Calculated properties

[DFT-PBE] ScGe₂TaO₆ (Fm3̄m, No. 225), P = 8 GPa: lattice constant a = 7.926 Å, density = 6.232 g/cm³, mean distance to the nearest neighbour = 2.126 Å, shortest distance from Ta to its first shell of neighbours = 1.949 Å, longest distance from Ta to its first shell of neighbours = 1.949 Å, change in volume = -4.403 %
[DFT-PBE] barium iron nickel phosphide (BaFe₃Ni₆P₅) (P6₃/mmc, No. 194): net magnetic moment = 0.02 μB/atom
[GFN1-xTB (tight binding)] AlB₃N₄ (Pm, No. 6) (remark: doubtful): hole mass (harmonic mean over directions) = 1.308 m_e
[DFT-PBEsol] Li4Fe4As3Bi (P4mm), -0.8% uniaxial strain along [001]: volume = 15.0 Å³/atom